When O2(ads) → 2 O(ads) on Ir(111) with 5.8 preadsorbed O atoms per nm² (simulation cell of 1.03 nm² in the surface plane) is calculated with harmonic transition-state theory on rev-vdW-DF2 (remark: this method missed its lab check on clean surfaces' barriers), the log10 k_f(200 °C) in s⁻¹ is 11.1, the log10 k_f(300 °C) in s⁻¹ is 11.4, the log10 k_f(400 °C) in s⁻¹ is 11.7 and the log10(k_rev/s⁻¹) at 300 °C, per site at unit coverages is -3.8.
We ran harmonic transition-state theory on RPBE//rev-vdW-DF2 on the step in which adsorbed MoO(OH)Br2 and adsorbed H react to give adsorbed MoOBr2 and adsorbed H2O on Mo(321) (remark: only an estimate, as no saddle converged; further bonds break past the saddle) and found that its log₁₀(k_1/s⁻¹), forward step, per site with θ = 1 for each adsorbed reactant, T = 200 °C is 1.4, its log₁₀(k_1/s⁻¹), forward step, per site with θ = 1 for each adsorbed reactant, T = 300 °C is 3.7 and its log₁₀(k_1/s⁻¹), forward step, per site with θ = 1 for each adsorbed reactant, T = 400 °C is 5.3.